Simulation summary

We ran HSE06 on C on O's site next to P on Si's site in α-quartz SiO2 [P3221] (charge 0, spin 1/2, about C1 symmetry, nucleus: O with 2 Si at 1.60 to 1.62 Å, 2.77 Å from the atom with the most spin) and found that its isotropic ¹⁷O hyperfine coupling a is -2.22 MHz, its axial ¹⁷O hyperfine coupling b (A∥ = a + 2b) is -0.95 MHz, its quadrupole coupling eQVzz/h of ¹⁷O is -5.30 MHz, its field-gradient asymmetry η is 0.24, its net spin on the atom (in its Voronoi cell) is 0.004 electrons and its net p spin on the atom (in its PAW sphere) is 0.003 electrons. We ran DD-PBE0 on HSE06 geometries on an oxygen vacancy in ferroelectric orthorhombic hafnium dioxide (charge -1, spin 1/2, on the O site with 4 Hf at a mean 2.18 Å, about C1 symmetry, nucleus: O with 3 Hf at 2.01 to 2.18 Å, 2.18 Å from the atom with the most spin) (remark: the electron may be partly the host's own) and found that its isotropic ¹⁷O hyperfine coupling a is -13.8 MHz, its axial ¹⁷O hyperfine coupling b (A∥ = a + 2b) is -3.85 MHz, its quadrupole coupling eQVzz/h of ¹⁷O is 1.91 MHz and its net spin on the atom (in its Voronoi cell) is 0.056 electrons.